Task: estimate the r2SCAN result for wurtzite-type ZnO with beryllium substituted on 8.33% of the cation sites ((0001) film at 0% biaxial strain, one quasi-random Zn44Be4O48 cell, single domain) (remark: the same calculation in r2SCAN+rVV10 missed its lab check).
Answer: substrate-clamped piezoelectric constant d33,f in the out-of-plane direction 5.25 pm/V

Q: What does LDA give for wurtzite-type AlN with yttrium substituted on 8.33% of the cation sites ((0001) film at +2% biaxial strain, one quasi-random Al44Y4N48 cell, single domain) (remark: the same calculation in r2SCAN+rVV10 missed its lab check)?
A: The substrate-clamped piezoelectric constant d33,f in the out-of-plane direction is 8.65 pm/V.

Q: What does PBEsol give for polar orthorhombic (Pca21) HfO2 with Ca on 6.25% of the cation sites and compensating vacancies on 3.12% of the O sites ((001) film at +2% biaxial strain, one quasi-random Hf30Ca2O62 cell, single domain, axis 1 the long one and 3 along the polarization as counted from fluorite) (remark: not checked against measurements)?
A: The substrate-clamped piezoelectric constant d33,f in the out-of-plane direction is -5.24 pm/V.

Q: What does PBEsol give for polar orthorhombic (Pca21) ZrO2 with Ca on 3.12% of the cation sites and compensating vacancies on 1.56% of the O sites ((111) film at +3% biaxial strain, one quasi-random Zr31CaO63 cell, single domain, axis 1 the long one and 3 along the polarization as counted from fluorite) (remark: not checked against measurements)?
A: The substrate-clamped piezoelectric constant d33,f in the out-of-plane direction is 6.68 pm/V.

Task: estimate the r2SCAN result for polar Pca2₁ Hf₀.₅Zr₀.₅O₂ containing Al on 6.25% of cation sites together with compensating O-site vacancies on 1.56% of O sites ((001) film at -2% biaxial strain, one quasi-random Hf15Zr15Al2O63 cell, single domain, axis 1 the long one and 3 along the polarization as counted from fluorite) (remark: not checked against measurements).
Answer: substrate-clamped piezoelectric constant d33,f in the out-of-plane direction -1.89 pm/V

Q: What does r2SCAN give for wurtzite AlN with Mg on 16.7% of the cation sites and Ta on 8.33% of the cation sites ((0001) film at +1% biaxial strain, one quasi-random Al36Mg8Ta4N48 cell, single domain) (remark: the same calculation in r2SCAN+rVV10 missed its lab check)?
A: The substrate-clamped piezoelectric constant d33,f in the out-of-plane direction is 7.80 pm/V.

Task: estimate the LDA result for polar Pca2₁ ZrO₂ containing Sr on 3.12% of cation sites together with compensating O-site vacancies on 1.56% of O sites ((001) film at -2% biaxial strain, one quasi-random Zr31SrO63 cell, single domain, axis 1 the long one and 3 along the polarization as counted from fluorite) (remark: not checked against measurements; functionals disagree widely).
Answer: substrate-clamped piezoelectric constant d33,f in the out-of-plane direction -3.36 pm/V

Q: What does r2SCAN give for cation-codoped polar orthorhombic Hf₀.₅Zr₀.₅O₂ containing Ge (6.25% of cation sites) and Ti (6.25% of cation sites) (stress-free, one quasi-random Hf14Zr14Ge2Ti2O64 cell, single domain, axis 1 the long one and 3 along the polarization as counted from fluorite) (remark: not checked against measurements; functionals disagree widely)?
A: The effective thin-film piezoelectric constant d33,f, clamped in plane, along c is -13.25 pm/V.

Q: What does r²SCAN+rVV10 give for wurtzite-type Al₀.₇₅Sc₀.₂₅N with yttrium substituted on 16.7% of the cation sites ((0001) film at -1% biaxial strain, one quasi-random Al28Sc12Y8N48 cell, single domain) (remark: this method missed its lab check)?
A: The substrate-clamped piezoelectric constant d33,f in the out-of-plane direction is 10.84 pm/V.

Task: estimate the r²SCAN+rVV10 result for polar Pca2₁ ZrO₂ containing Er on 6.25% of cation sites together with compensating O-site vacancies on 1.56% of O sites ((111) film at 0% biaxial strain, one quasi-random Zr30Er2O63 cell, single domain, axis 1 the long one and 3 along the polarization as counted from fluorite) (remark: not checked against measurements).
Answer: substrate-clamped piezoelectric constant d33,f in the out-of-plane direction -1.78 pm/V

Q: What does PBEsol give for wurtzite-type Al₀.₇₅Sc₀.₂₅N with gallium substituted on 8.33% of the cation sites ((0001) film at +3% biaxial strain, one quasi-random Al32Sc12Ga4N48 cell, single domain) (remark: the same calculation in r2SCAN+rVV10 missed its lab check)?
A: The substrate-clamped piezoelectric constant d33,f in the out-of-plane direction is 20.72 pm/V.

Task: estimate the r²SCAN+rVV10 result for wz-AlN:Mg,Hf with 16.7% Mg and 16.7% Hf as percentages of all cation sites ((0001) film at -2% biaxial strain, one quasi-random Al32Mg8Hf8N48 cell, single domain) (remark: this method missed its lab check).
Answer: substrate-clamped piezoelectric constant d33,f in the out-of-plane direction 6.22 pm/V

Task: estimate the PBEsol result for wurtzite-type GaN with scandium substituted on 41.7% of the cation sites ((0001) film at -3% biaxial strain, one quasi-random Ga28Sc20N48 cell, single domain) (remark: the same calculation in r2SCAN+rVV10 missed its lab check).
Answer: substrate-clamped piezoelectric constant d33,f in the out-of-plane direction 3.22 pm/V

Q: What does r²SCAN+rVV10 give for wurtzite-type GaN with boron substituted on 8.33% of the cation sites ((0001) film at +3% biaxial strain, one quasi-random Ga44B4N48 cell, single domain) (remark: this method missed its lab check)?
A: The substrate-clamped piezoelectric constant d33,f in the out-of-plane direction is 3.01 pm/V.

Q: What does r²SCAN+rVV10 give for polar o-HfO₂ with 6.25% of the cations replaced by Ti ((001) film at +2% biaxial strain, one quasi-random Hf30Ti2O64 cell, single domain, axis 1 the long one and 3 along the polarization as counted from fluorite) (remark: not checked against measurements)?
A: The substrate-clamped piezoelectric constant d33,f in the out-of-plane direction is -6.15 pm/V.

Task: estimate the r2SCAN result for polar Pca2₁ HfO₂ containing Er on 6.25% of cation sites together with compensating O-site vacancies on 1.56% of O sites ((001) film at -2% biaxial strain, one quasi-random Hf30Er2O63 cell, single domain, axis 1 the long one and 3 along the polarization as counted from fluorite) (remark: not checked against measurements).
Answer: substrate-clamped piezoelectric constant d33,f in the out-of-plane direction -1.50 pm/V

Q: What does PBEsol give for polar orthorhombic (Pca21) HfO2 with Al on 12.5% of the cation sites and compensating vacancies on 3.12% of the O sites ((111) film at -2% biaxial strain, one quasi-random Hf28Al4O62 cell, single domain, axis 1 the long one and 3 along the polarization as counted from fluorite) (remark: not checked against measurements; a more distorted form of the stress-free polar phase is lower)?
A: The substrate-clamped piezoelectric constant d33,f in the out-of-plane direction is -8.62 pm/V.

Task: estimate the r2SCAN result for cation-codoped polar orthorhombic HfO₂ containing Y (6.25% of cation sites) and Nb (6.25% of cation sites) ((001) film at -2% biaxial strain, one quasi-random Hf28Y2Nb2O64 cell, single domain, axis 1 the long one and 3 along the polarization as counted from fluorite) (remark: not checked against measurements).
Answer: substrate-clamped piezoelectric constant d33,f in the out-of-plane direction -1.55 pm/V

Q: What does PBEsol give for polar Pca2₁ Hf₀.₅Zr₀.₅O₂ containing Zn on 3.12% of cation sites together with compensating O-site vacancies on 1.56% of O sites ((111) film at -2% biaxial strain, one quasi-random Zr16Hf15ZnO63 cell, single domain, axis 1 the long one and 3 along the polarization as counted from fluorite) (remark: not checked against measurements)?
A: The substrate-clamped piezoelectric constant d33,f in the out-of-plane direction is -3.47 pm/V.

Task: estimate the r2SCAN result for wurtzite-type AlN with lutetium substituted on 16.7% of the cation sites ((0001) film at +1% biaxial strain, one quasi-random Al40Lu8N48 cell, single domain) (remark: the same calculation in r2SCAN+rVV10 missed its lab check).
Answer: substrate-clamped piezoelectric constant d33,f in the out-of-plane direction 7.56 pm/V

Task: estimate the r2SCAN result for wurtzite-type AlN with yttrium substituted on 16.7% of the cation sites ((0001) film at -3% biaxial strain, one quasi-random Al40Y8N48 cell, single domain) (remark: the same calculation in r2SCAN+rVV10 missed its lab check).
Answer: substrate-clamped piezoelectric constant d33,f in the out-of-plane direction 3.16 pm/V

Task: estimate the PBEsol result for polar Pca2₁ HfO₂ containing Y on 6.25% of cation sites together with compensating O-site vacancies on 1.56% of O sites ((001) film at +2% biaxial strain, one quasi-random Hf30Y2O63 cell, single domain, axis 1 the long one and 3 along the polarization as counted from fluorite) (remark: not checked against measurements).
Answer: substrate-clamped piezoelectric constant d33,f in the out-of-plane direction -5.58 pm/V

Q: What does r²SCAN+rVV10 give for wz-AlN:Mg,Si with 16.7% Mg and 16.7% Si as percentages of all cation sites ((0001) film at +2% biaxial strain, one quasi-random Al32Mg8Si8N48 cell, single domain) (remark: this method missed its lab check)?
A: The substrate-clamped piezoelectric constant d33,f in the out-of-plane direction is 6.33 pm/V.

Task: estimate the LDA result for polar orthorhombic (Pca21) Hf0.5Zr0.5O2 with Lu on 6.25% of the cation sites and compensating vacancies on 1.56% of the O sites ((001) film at -2% biaxial strain, one quasi-random Hf15Zr15Lu2O63 cell, single domain, axis 1 the long one and 3 along the polarization as counted from fluorite) (remark: not checked against measurements).
Answer: substrate-clamped piezoelectric constant d33,f in the out-of-plane direction -2.23 pm/V